Simulation summary

At the DFT-r2SCAN level, ZnAgBa$_2$ (space group No. 38) shows a calculated band gap E$_g$ of 0.00 eV. According to r²SCAN+rVV10, HfCaLi$_2$Cl$_8$ (space group No. 2) has a calculated band gap E$_g$ of 4.01 eV. At the DFT-HSE06 level, SrZr2F11 (space group Ibam) shows a calculated band gap E$_g$ of 0.00 eV. At the DFT-HSE06 level, ZnSrNa$_2$As$_2$ (space group No. 26) shows a calculated band gap E$_g$ of 0.66 eV. At the DFT-HSE06 level, CeLa$_2$Rb$_2$S$_6$ (space group No. 12) shows a calculated band gap E$_g$ of 2.52 eV. According to DFT-r2SCAN, Pd2V2O7 (space group C2/c) has a calculated band gap E$_g$ of 1.23 eV. At the DFT-HSE06 level, NpCe$_3$O$_8$ (space group No. 166) shows a calculated band gap E$_g$ of 1.91 eV. At the DFT-r2SCAN level, AgTl$_2$LiF$_8$ (space group No. 2) shows a calculated band gap E$_g$ of 0.09 eV.